DFT results

We ran ωB97M-V//ωB97X-D3(BJ) on gaseous VOF2 (name: difluorooxovanadium) (remark: not checked against measurements) and found that its ionization energy (adiabatic) is 10.50 eV, its E(neutral) − E(anion) with both at the neutral equilibrium geometry is 1.79 eV, its AEA is 2.28 eV and its anion vertical detachment energy is 2.77 eV. When gaseous Fe(CO)3(NMe3) (name: tricarbonyl(trimethylamine)iron) is calculated with B2GP-PLYP-D3(BJ)//ωB97X-D3(BJ) (remark: not checked against measurements; spin-contaminated; a ground state's spin is unsure), the ionization energy (adiabatic) is 6.11 eV. When gaseous CFI2 (name: fluorodiiodomethyl radical) is calculated with CCSD(T)//ωB97X-D3(BJ), the ionization energy (adiabatic) is 7.65 eV. We ran ωB97M-V//ωB97X-D3(BJ) on gaseous Cu(acac)(OH2) (name: (acetylacetonato)(aqua)copper) (remark: not checked against measurements; the double hybrid and the other functionals disagree; a structure keeps a stray imaginary mode) and found that its ionization energy (adiabatic) is 6.74 eV. We ran r2SCAN-D4//ωB97X-D3(BJ) on gaseous Nb(O)H2 (name: dihydridooxoniobium) (remark: not checked against measurements; a ground state's spin is unsure) and found that its adiabatic ionization energy (rearranged cation) is 8.01 eV. We ran ωB97M-V//ωB97X-D3(BJ) on gaseous GaCl(NHtBu) (name: (tert-butylamido)chlorogallium) (remark: not checked against measurements) and found that its ionization energy (adiabatic) is 6.89 eV. When gaseous BH(NH2)2 (name: diaminoborane) is calculated with r2SCAN-D4//ωB97X-D3(BJ) (remark: not checked against measurements), the ionization energy (adiabatic) is 9.00 eV. When gaseous FeCp(CO)2 (name: dicarbonyl(cyclopentadienyl)iron) is calculated with ωB97M-V//ωB97X-D3(BJ), the ionization energy (adiabatic) is 6.82 eV.